DFT results

Q: What does r²SCAN+rVV10 give for Cu_Pt in tetragonal Pt2CaO4 (P42/mmc, #131) (1-in-8 replacement)?
A: The electronic DOS in a window of about ±0.4 eV centered on the Fermi energy is 0.570 states/eV per atom.

Task: estimate the HSE06 result for Ga_Al in rhombohedral Al2NiSr (R-3m, #166) (1-in-16 replacement).
Answer: electronic DOS in a window of about ±0.4 eV centered on the Fermi energy 0.557 states/eV per atom

Task: estimate the r2SCAN result for the (10-10) surface of HfPdIn (P-62m) (13.1 Å film).
Answer: work function 4.25 eV

Task: estimate the PBEsol result for a (010) surface slab of ZnCdMgTe3 (thickness t ≈ 9 Å (ordered-cell indices)).
Answer: ionisation energy 5.46 eV

Q: What does HSE06 give for a neutral O interstitial in LaY2InO (P4/mmm) (30-atom cell)?
A: The electronic DOS in a window of about ±0.4 eV centered on the Fermi energy is 0.490 states/eV per atom.

Q: What does r2SCAN give for orthorhombic Mg12RbCs2As9 (Cmmm, #65)?
A: The calculated bandgap energy is 1.55 eV.

Task: estimate the vdW-DF-C09 result for a (10-11)-oriented surface of rhombohedral AgPt4 (R-3m, #166) (9.5 Å thin film).
Answer: work function 5.47 eV

Task: estimate the PBEsol result for orthorhombic Al3NiCo4 (Cmmm, #65).
Answer: formation energy from the elements -0.43 eV per atom

Q: What does PBEsol give for monoclinic Ga8N3P3Sb2 (Pm, #6)?
A: The electronic DOS in a window of about ±0.4 eV centered on the Fermi energy is 0.087 states/eV per atom.

Task: estimate the WC result for a (010)-oriented surface of orthorhombic Zn6HfSc5 (Cmmm, #65) (20.9 Å thin film).
Answer: electronic DOS in a window of about ±0.2 eV centered on the Fermi energy 1.072 states/eV per atom

Q: What does rVV10 give for a neutral Te-on-Se antisite in TeSe2 (C2) (24-atom cell)?
A: The calculated largest gap near EF is 0.308 eV and the calculated ε(lowest unoccupied) − ε(highest occupied) is 0.308 eV.

Q: What does optPBE-vdW give for As_Se (site 1 of 3) in triclinic Sn5TeSe5 (P-1, #2) (1-in-15 replacement) (remark: doubtful: it includes the strain energy of another functional's geometry)?
A: The substitution energy E_sub is 1.14 eV.